Compound	Space group	Functional	Hyperbolic spectral bandwidth Δ(ħω) [eV]	Mean interband ε″ (800–2500 nm)
Ni7GeSb2	I4/mmm	r2SCAN	0.00	62
Sr3MgPt8	R3m	r2SCAN	0.00	35
Ba2Ag3In2	Cmcm	r2SCAN	0.00	31
LaCuZn	C2/m	r2SCAN	0.00	45
Ti4PdCu	P4/mmm	r2SCAN	0.00	43
AlCu2MgS4	I-42m, no. 121	r2SCAN	0.24	3.2
Au4Ca2MgSi3	P-4m2, no. 115	r2SCAN	0.00	24
Ca3Ga4Rh2	C2/m, no. 12	r2SCAN	0.00	36
AlCO2Ti4	P63/mmc, no. 194	r2SCAN	0.00	36
CGaSc2 MAX phase	-	r2SCAN	0.41	19
Mg6PdIn	P4/mmm	r2SCAN	0.00	52
As2BaNa	Pnma, no. 62	r2SCAN+rVV10	1.24	2.6